The O atom (of those within 4 Å) whose 1s level changes most at an O vacancy (charge +2) in non-crystalline In–Ga–Zn oxide with [In]:[Ga]:[Zn] = 1:3:2 was studied in HSE06 ΔSCF on r2SCAN geometries (remark: not checked against measurements; a learned potential made the glass; some sites include a lasting rearrangement of the glass), where its dispersion (1 s.d.) of oxygen 1s core-level shifts among 33 sites equals 0.46 eV.
Within PBEsol on r2SCAN geometries, Bi diffusion via vacancies in hexagonal osmium (Os) in No. 194 (on the Os sublattice, in a pair with one Os vacancy) (remark: not checked against measurements) is found to have a migration barrier within the (001) plane of 3.59 eV, an Em (3D), upper bound of 3.72 eV, a highest saddle-point energy for solute jumps, relative to the most stable solute–vacancy pair of 0.91 eV and a binding energy of the solute–vacancy pair (positive values mean binding) of 1.30 eV.
an isolated Au adatom on the bare MgO(100) surface was studied in HSE06+D3(BJ)//r2SCAN+rVV10 (remark: the same calculation in r2SCAN+rVV10 missed its lab check on metal adatoms), where its adatom adsorption energy, E_ads = E(slab+atom) − E(slab) − E(atom) equals -1.156 eV.
The reaction PH3(g) → PH2* + H* (dissociative adsorption) at two neighbouring top atoms (bare C and bare C) on otherwise H-terminated 4H-SiC(000-1) (slab model with a 0.98 nm² lateral cell) was studied in r2SCAN+rVV10 (remark: not checked against measurements), where its adsorption energy of the reactant before it reacts (negative values mean binding) equals -1.60 eV and its energy of the product relative to the separated reactants equals -3.90 eV.
The Sc(Ga)-V(N) associate in wurtzite gallium mononitride in No. 186 (charge +2, spin 1/2, about Cs symmetry, nucleus: Ga with 4 N at 1.92 to 1.98 Å, 6.35 Å from the atom with the most spin, mean of 2 alike) was studied in HSE, where its CQ(⁶⁹Ga) equals 13.4 MHz, its η equals 0.56, its N↑ − N↓ in the atom's Voronoi cell equals 0.003 electrons, its PAW-sphere s spin population of the atom equals 0.001 electrons, its integrated p spin density inside the atomic PAW sphere equals 0.002 electrons and its d-projected spin magnetization within the atom's PAW sphere equals 0.001 electrons.
Within r2SCAN+rVV10 on rescaled r2SCAN geometries, F migration by the interstitial mechanism in CoSi2 in Fm-3m (remark: not checked against measurements; reaching this path from the most stable site may cost more) is found to have a migration barrier for 3D diffusion without ZPE correction of 1.63 eV and a ZPE-corrected 3D migration barrier (ZPE from r2SCAN) of 1.64 eV.
Within PBEsol on r2SCAN geometries, Mn interstitial migration in hexagonal vanadium aluminium carbide (V2AlC) in No. 194 (remark: not checked against measurements) is found to have a migration barrier within the (001) plane of 0.35 eV, an Em (3D), upper bound of 4.16 eV and a highest saddle-point energy along the Mn diffusion path relative to bulk Mn of 3.78 eV.
The C(i) defect in α-germanium (at the measured lattice, charge +1, spin 1/2, about C2v symmetry, nucleus: Ge with 4 Ge at 2.43 to 2.45 Å, 7.04 Å from the atom with the most spin, mean of 4 alike) was studied in DD-PBE0 on HSE06 geometries (remark: the isotropic part lacks core polarization), where its ⁷³Ge isotropic HF parameter a equals -1.38 MHz and its anisotropic ⁷³Ge hyperfine coupling constant b (A∥ = a + 2b) equals -0.17 MHz.
Within transition-state theory on rev-vdW-DF2//r2SCAN+rVV10, the reaction Y-O-H* + SiMe3(NMe2) → Y-O-SiMe3* + HNMe2 (next cycle's ligand exchange; following O-H* + YCp3 → O-Y(C5H5)2* + CpH and then O-Y(C5H5)2* + H2O → O-Y(C5H5)(OH)* + CpH and then O-Y(C5H5)(OH)* + H2O → O-Y(OH)2* + CpH; the grafted Y is bonded to three O and one OH of the surface) on α-cristobalite SiO2(101) surface with 4.9 single silanol groups/nm² (simulation box cross-sectional area: 1.63 nm2) (remark: r2SCAN+rVV10 missed its lab check on barriers; a barrierless path may exist; a surface group had already gained or lost an atom, unlike in the equation; the reference surface relaxed to a lower form; the starting fragment isn't quite the equation's) is found to have a log10 of the rate constant (s⁻¹) for reaction from the adsorbed state at 100 °C of -6.5, a log10 of the rate constant (s⁻¹) for reaction from the adsorbed state at 200 °C of -2.7, a log10 of the rate constant (s⁻¹) for reaction from the adsorbed state at 300 °C of -0.2 and a log10 of the rate constant (s⁻¹) for reaction from the adsorbed state at 400 °C of 1.6.
the formation of Mo(N(CH3)2)3(SiHCl2) and HN(CH3)2 from Mo(N(CH3)2)4 and SiH2Cl2 in the gas phase was studied in r2SCAN-D4//ωB97X-D3(BJ) (remark: not checked against measurements; part of the path wasn't followed, so the barrier may be higher), where its 298 K enthalpy of the transition structure for elementary step 1 of 2 on the singlet PES relative to infinitely separated reactants equals 67.8 kJ mol⁻¹.
the product complex of Hf(N(CH3)2)4 + Si2H6 → Hf(N(CH3)2)3(SiH3) + SiH3N(CH3)2 (gas-phase silylation) (spin-zero state) was studied in PW6B95-D3(BJ)//ωB97X-D3(BJ) (remark: not checked against measurements), where its enthalpy minus the summed enthalpies of the isolated reactants, all at 298 K equals -11.2 kJ mol⁻¹.
cubic ruthenium monosilicide (RuSi) in No. 221 ([111] tensile test at a constant confining pressure of 8 GPa, other stresses relaxed, stress and strain measured from the hydrostatically compressed state) was studied in r²SCAN, where its d(Ru–Si) of the most stretched bond at tensile strain ε = 0% equals 2.500 angstrom, its d(Ru–Si) of the most stretched bond at tensile strain ε = 1% equals 2.525 angstrom, its d(Ru–Si) of the most stretched bond at tensile strain ε = 2.5% equals 2.563 angstrom, its d(Ru–Si) of the most stretched bond at tensile strain ε = 5% equals 2.625 angstrom and its d(Ru–Si) of the most stretched bond at tensile strain ε = 7.5% equals 2.688 angstrom.
The Al(Ge)-Ga(Ge) associate in rutile germanium(IV) oxide in No. 136 (charge -1, spin 1/2, about Cs symmetry, nucleus: O with 2 Ge at 1.86 to 1.87 Å and 1 Al at 1.88 Å, 2.67 Å from the atom with the most spin, mean of 2 alike) was studied in HSE, where its integrated p spin density inside the atomic PAW sphere equals 0.020 electrons.
Within r2SCAN on HSE06 geometries, the As(C)-C(i) associate in diamond (carbon) (charge 0, spin 1/2, about Cs symmetry, nucleus: C with 4 C at 1.50 to 1.56 Å, 2.17 Å from the atom with the most spin, mean of 2 alike) (remark: its atoms moved far from the named sites) is found to have a N↑ − N↓ in the atom's Voronoi cell of 0.034 electrons.
The O(N)-V(B) associate in hexagonal boron nitride (at the measured lattice, charge 0, spin 1, about C2v symmetry, nucleus: O with 2 B at 1.38 Å, part of the defect, 2.76 Å from the atom with the most spin) was studied in DD-PBE0 on HSE06 geometries, where its Fermi contact hyperfine coupling a_iso of ¹⁷O equals -18.4 MHz, its anisotropic ¹⁷O hyperfine coupling constant b (A∥ = a + 2b) equals -3.28 MHz, its ¹⁷O NQCC equals -5.20 MHz and its N↑ − N↓ in the atom's Voronoi cell equals 0.041 electrons.
The Fe(Ga)-Zn(Ga) associate in beta-gallium sesquioxide in No. 12 (charge +1, spin 3/2, on the Ga site with 4 O at a mean 1.84 Å and the Ga site with 6 O at a mean 2.00 Å, about C1 symmetry, nucleus: Zn with 4 O at 1.88 to 2.07 Å, part of the defect, 3.43 Å from the atom with the most spin) was studied in HSE (remark: the ground state is unsure; the isotropic part lacks core polarization), where its principal component of A(⁶⁷Zn) with the smallest absolute value equals 0.58 MHz, its zinc-67 hyperfine interaction along the principal axis of intermediate coupling strength equals -0.71 MHz and its largest-magnitude principal value of the ⁶⁷Zn hyperfine tensor equals -0.82 MHz.